According to DFT (r2SCAN), an In atom (neighbours O at 2.06, 2.07, 2.07 and 2.08 Å; nearest metal In at 3.26 Å; 2.54 Å from the defect) at an O vacancy (charge +1; the missing O was bonded to 4 In; nearest metals In at 2.2 Å, In at 2.3 Å, In at 2.5 Å, In at 2.5 Å and Ga at 3.5 Å) in a-InGaZnO$_4$ (low density, 5.53 g/cc) (remark: a learned potential made the glass; this form is never the stable one in HSE06) has a net s spin on the atom (in its PAW sphere) of 0.002 electrons, a net p spin on the atom (in its PAW sphere) of -0.001 electrons and a net d spin on the atom (in its PAW sphere) of 0.000 electrons.